| Formula | Symmetry | Functional | Remark | Highest Γ-point phonon frequency [cm^-1] |
|---|---|---|---|---|
| RhNiAl₂ | P4/mmm, No. 123 | PET-OMat-S (machine-learned potential) | without LO-TO splitting | 349 |